Q: What does r2SCAN, from the elastic constants give for monoclinic MgTeO<sub>4</sub> (P2<sub>1</sub>/c)?
A: The v<sub>L</sub> (polycrystal) is 7.18 km s⁻¹, the transverse elastic wave velocity v<sub>t</sub> of the polycrystalline material is 4.24 km s⁻¹ and the Θ<sub>D</sub> (elastic) is 614 K.

Q: What does PBEsol give for rhombohedral Hf<sub>4</sub>N<sub>3</sub> (R-3m)?
A: The enthalpy of formation is -1.7 eV atom⁻¹.

Q: What does r2SCAN, from the optical spectrum give for orthorhombic Nb<sub>3</sub>WTe<sub>2</sub>S<sub>6</sub> (Imm2)?
A: The plasma frequency of the Drude term is 2.27 eV.

Task: estimate the r2SCAN+rVV10 result for tetragonal MgZn<sub>3</sub>Se<sub>4</sub>(103) surface (I-42m).
Answer: γ<sub>surf</sub> 0.7 J/m^2

Task: estimate the r2SCAN+U result for BaY2CoO5 (Immm).
Answer: modulus of rigidity (G) 71 GPa and E-modulus 181 GPa

Task: estimate the PBEsol result for CrB-type LaGa.
Answer: enthalpy of formation -0.6 eV atom⁻¹

Q: What does r²SCAN give for rhombohedral CdGa<sub>4</sub>As<sub>4</sub>Se (R3m)?
A: The volume is 24 Å^3/atom.

Q: What does Boltzmann equation in r2SCAN+rVV10 give for orthorhombic AgMgGaTe<sub>3</sub> (C222<sub>1</sub>) (temperature: 300)?
A: The directionally averaged lattice thermal conductivity κ<sub>L</sub> at room temperature from the r2SCAN phonon BTE is 1.77 W/(m·K), the lattice thermal conductivity along the least conductive direction at room temperature (dispersion-corrected r2SCAN) is 1.40 W/(m·K), the highest-to-lowest directional ratio of lattice thermal conductivity κ<sub>l</sub> at room temperature obtained by solving the BTE with r2SCAN force constants is 1.43, the mean relative spectral width of the phonon modes at room temperature from Boltzmann transport theory at the r²SCAN level is 2.42 % and the off-diagonal share of the lattice thermal conductivity at room temperature from r2SCAN Boltzmann transport is 5.30 %.